DFT results

Formula & System & Method & Remark & net Bader charge of the krypton atom [e] & Maximum displacement d_max of any glass atom [Å] & Glass-network distortion energy ΔE_dist [eV] & Residual deformation energy of the host after guest removal [eV] \\
\hline
amorphous phase of Sc₂O₃ & one Kr atom, static geometry at the minimum-energy site of one simulation cell, centre 0.98 Å from the closest atom of the guest-free glass, closest contact Kr···O = 2.66 Å & r²SCAN+rVV10 & a learned potential made the glass; bonds of the glass change & -0.02 & 2.49 & 1.30 & 0.67 \\